{"formula": "La/Nb co-substituted Pca2₁ HfO2 (La on 12.5% of cation sites, Nb on 12.5% of cation sites)", "case": "stress-free, one quasi-random Hf24La4Nb4O64 cell, uniform polarization reversal with the polar and spacer layers swapping roles", "xc": "r2SCAN+rVV10", "remark": "this method missed its lab check; real films switch at far lower fields", "intrinsic coercive field from the path's steepest slope (forward) [MV/cm]": 5.2, "intrinsic coercive field from the path's steepest slope (backward) [MV/cm]": 8.5}
{"formula": "ZrO2 (polar orthorhombic, Pca2_1) co-doped with Gd on 6.25% and Sc on 6.25% of cation sites, with charge-compensating vacancies on 3.12% of the O sublattice", "case": "stress-free, one quasi-random Zr28Gd2Sc2O62 cell, uniform polarization reversal with oxygen crossing the cation planes, through Pbcm", "xc": "r2SCAN+rVV10", "remark": "this method missed its lab check; a more distorted form of the stress-free polar phase is lower; real films switch at far lower fields", "intrinsic coercive field from the path's steepest slope (forward) [MV/cm]": 16.3, "intrinsic coercive field from the path's steepest slope (backward) [MV/cm]": 17.0}
{"formula": "wz-AlN:Ca,Zr with 12.5% Ca and 12.5% Zr as percentages of all cation sites", "case": "stress-free, one quasi-random Al36Ca6Zr6N48 cell, uniform polarization reversal through the layered hexagonal structure", "xc": "GGA-PBEsol", "remark": "the same calculation in r2SCAN+rVV10 missed its lab check; real films switch at far lower fields", "intrinsic coercive field from the path's steepest slope (forward) [MV/cm]": 17.2, "intrinsic coercive field from the path's steepest slope (backward) [MV/cm]": 15.7}
{"formula": "vacancy-compensated Er-doped Pca2₁ HfO2, Er on 6.25% of cation sites and vacancies on 1.56% of O sites", "case": "stress-free, one quasi-random Hf30Er2O63 cell, uniform polarization reversal through the tetragonal structure", "xc": "r²SCAN", "remark": "the same calculation in r2SCAN+rVV10 missed its lab check; the tetragonal structure is distorted; real films switch at far lower fields", "intrinsic coercive field from the path's steepest slope (forward) [MV/cm]": 16.2, "intrinsic coercive field from the path's steepest slope (backward) [MV/cm]": 13.0}
{"formula": "polar o-phase of Hf0.5Zr0.5O2 (Pca2₁)", "case": "(001) film at +1% biaxial strain, one quasi-random Hf16Zr16O64 cell, uniform polarization reversal through the tetragonal structure", "xc": "LDA", "remark": "the same calculation in r2SCAN+rVV10 missed its lab check; real films switch at far lower fields", "intrinsic coercive field from the path's steepest slope (forward) [MV/cm]": 14.3, "intrinsic coercive field from the path's steepest slope (backward) [MV/cm]": 14.1}
{"formula": "polar orthorhombic (Pca21) ZrO2 with Mg on 3.12% of the cation sites and compensating vacancies on 1.56% of the O sites", "case": "(111) film at +2% biaxial strain, one quasi-random Zr31MgO63 cell, uniform polarization reversal through the tetragonal structure", "xc": "r2SCAN+rVV10", "remark": "this method missed its lab check; real films switch at far lower fields", "intrinsic coercive field from the path's steepest slope (forward) [MV/cm]": 6.4, "intrinsic coercive field from the path's steepest slope (backward) [MV/cm]": 3.7}
{"formula": "vacancy-compensated Sm-doped Pca2₁ Hf0.5Zr0.5O2, Sm on 6.25% of cation sites and vacancies on 1.56% of O sites", "case": "stress-free, one quasi-random Hf15Zr15Sm2O63 cell, uniform polarization reversal with the polar and spacer layers swapping roles", "xc": "GGA-PBEsol", "remark": "the same calculation in r2SCAN+rVV10 missed its lab check; real films switch at far lower fields", "intrinsic coercive field from the path's steepest slope (forward) [MV/cm]": 10.4, "intrinsic coercive field from the path's steepest slope (backward) [MV/cm]": 7.0}
{"formula": "Hf0.5Zr0.5O2 (polar orthorhombic, Pca2_1) co-doped with Gd on 6.25% and Ti on 3.12% of cation sites, with charge-compensating vacancies on 1.56% of the O sublattice", "case": "stress-free, one quasi-random Zr15Hf14Gd2TiO63 cell, uniform polarization reversal through the tetragonal structure", "xc": "LDA", "remark": "the same calculation in r2SCAN+rVV10 missed its lab check; real films switch at far lower fields", "intrinsic coercive field from the path's steepest slope (forward) [MV/cm]": 7.8, "intrinsic coercive field from the path's steepest slope (backward) [MV/cm]": 9.3}
{"formula": "polar orthorhombic (Pca21) HfO2 with Sn on 6.25% of the cation sites and uncompensated vacancies on 1.56% of the O sites", "case": "stress-free, one quasi-random Hf30Sn2O63 cell, uniform polarization reversal with oxygen crossing the cation planes, through Pbcm", "xc": "LDA", "remark": "the same calculation in r2SCAN+rVV10 missed its lab check; real films switch at far lower fields", "intrinsic coercive field from the path's steepest slope (forward) [MV/cm]": 16.3, "intrinsic coercive field from the path's steepest slope (backward) [MV/cm]": 17.4}
{"formula": "polar o-phase of HfO2 (Pca2₁)", "case": "(011) film at 0% biaxial strain, uniform polarization reversal with oxygen crossing the cation planes, through Pbcm", "xc": "LDA", "remark": "the same calculation in r2SCAN+rVV10 missed its lab check; real films switch at far lower fields", "intrinsic coercive field from the path's steepest slope (forward) [MV/cm]": 18.7, "intrinsic coercive field from the path's steepest slope (backward) [MV/cm]": 18.7}
{"formula": "Lu-doped wurtzite GaN with Lu on 4.17% of cation sites", "case": "stress-free, one quasi-random Ga46Lu2N48 cell, uniform polarization reversal through the layered hexagonal structure", "xc": "r2SCAN+rVV10", "remark": "this method missed its lab check; real films switch at far lower fields", "intrinsic coercive field from the path's steepest slope (forward) [MV/cm]": 38.7, "intrinsic coercive field from the path's steepest slope (backward) [MV/cm]": 38.7}
{"formula": "vacancy-compensated Ca-doped Pca2₁ ZrO2, Ca on 3.12% of cation sites and vacancies on 1.56% of O sites", "case": "(001) film at -2% biaxial strain, one quasi-random Zr31CaO63 cell, uniform polarization reversal through the tetragonal structure", "xc": "GGA-PBEsol", "remark": "the same calculation in r2SCAN+rVV10 missed its lab check; real films switch at far lower fields", "intrinsic coercive field from the path's steepest slope (forward) [MV/cm]": 7.6, "intrinsic coercive field from the path's steepest slope (backward) [MV/cm]": 6.1}
{"formula": "polar orthorhombic (Pca21) ZrO2 with 6.25% Ce on the cation sites, the dopants filling adjacent cation planes in turn, normal to the b axis", "case": "stress-free, Zr30Ce2O64 cell, uniform polarization reversal with the polar and spacer layers swapping roles", "xc": "GGA-PBEsol", "remark": "the same calculation in r2SCAN+rVV10 missed its lab check; real films switch at far lower fields", "intrinsic coercive field from the path's steepest slope (forward) [MV/cm]": 9.2, "intrinsic coercive field from the path's steepest slope (backward) [MV/cm]": 9.3}
{"formula": "HfO2 (polar orthorhombic, Pca2_1) co-doped with La on 6.25% and Ce on 3.12% of cation sites, with charge-compensating vacancies on 1.56% of the O sublattice", "case": "stress-free, one quasi-random Hf29La2CeO63 cell, uniform polarization reversal with the polar and spacer layers swapping roles", "xc": "r2SCAN+rVV10", "remark": "this method missed its lab check; another path to the same state is lower; real films switch at far lower fields", "intrinsic coercive field from the path's steepest slope (forward) [MV/cm]": 14.8, "intrinsic coercive field from the path's steepest slope (backward) [MV/cm]": 12.3}
{"formula": "Ti-alloyed polar Pca2₁ ZrO2 with Ti on 9.38% of cation sites", "case": "stress-free, one quasi-random Zr29Ti3O64 cell, uniform polarization reversal through the tetragonal structure", "xc": "GGA-PBEsol", "remark": "the same calculation in r2SCAN+rVV10 missed its lab check; real films switch at far lower fields", "intrinsic coercive field from the path's steepest slope (forward) [MV/cm]": 7.0, "intrinsic coercive field from the path's steepest slope (backward) [MV/cm]": 9.6}
{"formula": "Y/Ta co-substituted Pca2₁ HfO2 (Y on 6.25% of cation sites, Ta on 6.25% of cation sites)", "case": "stress-free, one quasi-random Hf28Y2Ta2O64 cell, uniform polarization reversal through the tetragonal structure", "xc": "r2SCAN+rVV10", "remark": "this method missed its lab check; real films switch at far lower fields", "intrinsic coercive field from the path's steepest slope (forward) [MV/cm]": 16.3, "intrinsic coercive field from the path's steepest slope (backward) [MV/cm]": 17.1}